Calculated properties

F on O's site in amorphous Ga-Zn oxide (Ga:Zn = 1:5), at an O site originally bonded to Ga at 1.81 Å, Zn at 1.86 Å, Zn at 1.92 Å, Fermi level at the conduction band minimum, against ½F2 and ½O2 by HSE06 (relaxed in HSE06) (remark: a learned potential made the glass; not checked against measurements; one site in one model; the ion has left its site, so it's more like an interstitial near a neutral vacancy) => formation energy (charge -1) -0.12 eV
the gas-phase reaction TiBr4 + H2O → TiBr3(OH) + HBr by transition-state theory on PBE0-D3(BJ) (remark: not checked against measurements; the barrier from the reactants' complex may be much higher) => log10 of the rate per molecule in s⁻¹ under 100 Pa of the co-reactant (200 °C) -1.0, log10 of the rate per molecule in s⁻¹ under 100 Pa of the co-reactant (300 °C) -0.1, log10 of the rate per molecule in s⁻¹ under 100 Pa of the co-reactant (400 °C) 0.4
clean W(110) surface, reaction benzotriazole → C6H5N3* (with its ring open), in-plane cell area 1.13 nm² by RPBE//r2SCAN+rVV10 (remark: r2SCAN+rVV10 missed its lab check on barriers) => activation barrier (from the adsorbed state) 0.08 eV, transition-state energy (relative to the separated reactants) -1.35 eV
the gas-phase reaction SiBr(OMe)3 → SiBr(OMe)2 + OMe by ωB97M-V//PBE0-D3(BJ) (remark: not checked against measurements) => bond dissociation enthalpy at 298 K 505.1 kJ/mol, Gibbs energy of reaction at 298 K and 1 bar 449 kJ/mol, Gibbs energy of reaction at 500 K and 1 bar 410 kJ/mol, Gibbs energy of reaction at 700 K and 1 bar 372 kJ/mol
gaseous Fe(dmbd), name: (2,3-dimethylbutadiene)iron by ωB97M-V without VV10//ωB97X-D3(BJ) => dipole moment 1.13 D
dissociation of gaseous ScS into Sc and S atoms by r2SCAN-D4//ωB97X-D3(BJ) (remark: not checked against measurements) => bond dissociation energy at 0 K 5.34 eV
a-GaZnO (Ga:Zn = 1:1), Zn atom (bonded to 4 O; 2.12 Å from the defect) at an O vacancy (charge +2; the missing O was bonded to 1 Ga and 2 Zn; nearest metals Ga at 1.8 Å, Zn at 2.1 Å, Zn at 2.2 Å, Ga at 3.2 Å and Zn at 3.5 Å) by r2SCAN meta-GGA (remark: not checked against measurements; a learned potential made the glass; without the cell's charged background, about 0.2 eV higher per unit of positive charge; with the core hole its sign may differ) => initial-state Zn 1s binding-energy shift (relative to its element's mean in the defect-free film) 0.06 eV, initial-state Zn 1s binding-energy shift (relative to the same atom without the defect) 0.38 eV
Ta at the Σ11 (332)[1-10] symmetric tilt grain boundary in bcc Mo, substituting for Mo, 4.3 solute atoms per nm² by r2SCAN + Landauer transport (remark: this method missed its lab check on pure metals' clean boundaries; may not be converged) => specific resistance added to the clean boundary's -0.026 fΩ m², specific resistance 0.888 fΩ m², mean electron reflection probability 51.7 %, Landauer conductance per area 0.5817 ×10¹⁵ S/m²
Si$_3$N$_4$/Al$_{0.25}$Ga$_{0.75}$N stack with interfaces on the polar Al$_{0.25}$Ga$_{0.75}$N faces, N atom (bonded to 2 Si at 1.73 to 1.78 Å and 1 Ga at 2.01 Å; 2.7 Å from the defect's centre; 1.4 Å into the amorphous Si3N4 from the interface at the metal face (0001) of Al0.25Ga0.75N) at interstitial H (charge -1; 0.9 Å into the amorphous Si3N4 from the interface at the metal face (0001) of Al0.25Ga0.75N) in a stack by PBEsol ΔSCF on HSE06 geometries (remark: atoms' shifts narrowly missed their lab check; one small model of the interface; a bond of the stack has broken) => core-level N 1s binding-energy shift (relative to the same atom without the defect) -1.70 eV, initial-state part of the N 1s shift (relative to the same atom without the defect) -1.44 eV, final-state (screening) part of the N 1s shift (relative to the same atom without the defect) -0.26 eV
rock-salt ZrN in Fm-3m, Mo on Zr's site by r2SCAN meta-GGA (remark: not checked against measurements) => relaxation volume -3.8 Å³, slope of the formation energy with tensile biaxial strain in the (001) plane 97 meV/%, slope of the formation energy with tensile strain under uniaxial stress along [100] 40 meV/%
Ni diffusion along the Σ5 (310)[001] symmetric tilt grain boundary in fcc Cu by DFT (PBEsol) (remark: the same calculation in r2SCAN missed its lab check) => segregation energy from its most stable site in bulk Cu (negative if bound) 0.00 eV
TiO$_2$ glass, one H2 molecule by r2SCAN on r2SCAN+rVV10 geometries (remark: not checked against measurements; a learned potential made the glass) => solution energy at the lowest site (from the free gas, negative if bound, median over 5 cells) 0.24 eV
dissociation of Ni(CH$_3$N(CH$_3$)CH$_2$CHN(CH$_3$)CH$_3$)* into Ni* and CH$_3$N(CH$_3$)CH$_2$CHN(CH$_3$)CH$_3$* on Si-terminated NiSi$_2$(111) by rev-vdW-DF2 (remark: this method missed its lab check; an earlier saddle may be higher) => activation barrier from the adsorbed reactant 0.90 eV
Zr$_2$NiAs$_2$ (zirconium nickel arsenide) in P6$_3$/mmc, hexagonal, cell and coordinates from the r²SCAN meta-GGA by DFT (PBEsol) => mean Fermi velocity 4.84 ×10⁵ m/s
amorphous phase of InGaZnO$_4$ (270 K/ps quench), Ga atom (bonded to 4 O; 3.28 Å from the defect) at interstitial H (charge -1; as a hydroxyl; nearest metals Ga at 2.5 Å, Zn at 2.6 Å, Ga at 2.6 Å, In at 2.8 Å and Ga at 3.0 Å) by r2SCAN meta-GGA (remark: not checked against measurements; a learned potential made the glass; metals trap two of the electrons, and in HSE06 such forms are almost never as stable as charge +1; includes a lasting rearrangement of the glass; without the cell's charged background, about 0.2 eV higher per unit of positive charge; with the core hole its sign may differ) => initial-state Ga 1s binding-energy shift (relative to its element's mean in the defect-free film) 0.09 eV, initial-state Ga 1s binding-energy shift (relative to the same atom without the defect) 0.06 eV
P21/c ZrO$_2$ with 6.25% of the cations replaced by Al, charge-balanced by O vacancies at 1.56% site concentration, polar-phase (001) in-plane lattice, ε$_∥$ = -1%, this phase in its lowest-energy epitaxial orientation, single quasirandom Zr$_{30}$Al$_2$O$_{63}$ supercell by r2SCAN+rVV10 (remark: not checked against measurements) => energy relative to the polar Pca21 film -17.4 meV per formula unit
electron-attachment-induced fragmentation of vapor-phase NbCl$_5$ into NbCl$_4$⁻ and neutral Cl by r2SCAN-D4//ωB97X-D3(BJ) (remark: not checked against measurements) => thermochemical threshold energy at 0 K 0.69 eV
the reaction N(CH3)3* → CH3N(CH2)CH3* + H* on Al-terminated Al3Ta(110) by harmonic transition-state theory on RPBE//rev-vdW-DF2 => log10 of the forward rate constant in s⁻¹ (200 °C) -3.3, log10 of the forward rate constant in s⁻¹ (300 °C) -0.5, log10 of the forward rate constant in s⁻¹ (400 °C) 1.5, log10 of the reaction probability per collision from the gas (300 °C) -15.4
C in Fd-3m, interstitial Cu, in the growth that favours it most, with chemical potentials relative to the elements of 0 eV for Cu by r2SCAN with HSE06 band edges (remark: a lower state may be missing; not checked against measurements) => formation energy with Fermi level at valence band top (charge +1) 14.41 eV, formation energy with Fermi level at valence band top (charge 0) 17.58 eV, formation energy with Fermi level at valence band top (charge -2) 26.28 eV, formation energy with Fermi level in mid gap 17.06 eV
wurtzite gallium nitride, boron atom occupying a gallium lattice site (B$_\text{Ga}$), neutral defect, directionally averaged by r2SCAN + T-matrix and Boltzmann transport (remark: this method missed its lab check) => lattice thermal conductivity at 300 K (1e17 defects/cm³) 240 W/(m K), lattice thermal conductivity at 300 K (1e18 defects/cm³) 238 W/(m K), lattice thermal conductivity at 300 K (1e19 defects/cm³) 221 W/(m K), lattice thermal conductivity at 300 K (1e20 defects/cm³) 154 W/(m K), lattice thermal conductivity at 300 K (1e21 defects/cm³) 66.0 W/(m K)
amorphous In-Ga-Zn-O (In:Ga:Zn = 5:1:3), O atom (bonded to 2 In, 1 Ga and 1 Zn; 3.12 Å from the defect) at an O vacancy (charge 0; the missing O was bonded to 2 In and 2 Zn; nearest metals Zn at 1.7 Å, Zn at 1.8 Å, In at 2.4 Å, In at 2.7 Å and Zn at 2.7 Å) by r2SCAN meta-GGA (remark: not checked against measurements; a learned potential made the glass; with the core hole its sign may differ) => initial-state O 1s binding-energy shift (relative to its element's mean in the defect-free film) 0.08 eV, initial-state O 1s binding-energy shift (relative to the same atom without the defect) 0.06 eV
gaseous tris(methylcyclopentadienyl)yttrium (Y(MeCp)3), C atom (bonded to H, 2 C and Y; C-C 1.41 Å, C-Y 2.72 Å; one of 6 alike), gas phase, single molecule by RPBE ΔSCF on r2SCAN+rVV10 geometries (remark: its lab check passed, but lacked some of these elements) => core-level C 1s binding energy (from the vacuum level, calibrated to one measured line) 289.22 eV, core-level C 1s binding-energy shift (relative to C bonded to 4 H in gaseous CH4) -1.62 eV
CH$_2$CC adsorbate on the aluminum-terminated (001) face of θ-CuAl$_2$ by rev-vdW-DF2 (remark: this method missed its lab check; the surface itself rearranges) => formation energy (against CH4(g) and H2(g)) 3.78 eV
an isolated pair of neutral Rb and Sb atoms, lowest electronic state found, relative to the separate atoms by scalar-relativistic MP2 (remark: not checked against measurements) => interaction energy (0.4 Å apart) 5290.9 eV, interaction energy (0.45 Å apart) 3747.2 eV, interaction energy (0.5 Å apart) 2746.4 eV, interaction energy (0.6 Å apart) 1588.4 eV, interaction energy (0.7 Å apart) 961.6 eV, interaction energy (0.8 Å apart) 583.8 eV